DFT results

Formula & Symmetry & Theory & Magnetic moment [μB/atom] \\
\hline
GaH4Li & No. 74 & r2SCAN & 0.0 \\
Rh2SF & P-6m2 & PBE & 0.0 \\
GdNbO6Ti & No. 14 & r²SCAN+U & 0.0 \\
Cl3IMnRb2 & No. 107 & r²SCAN+U+rVV10 & 0.0 \\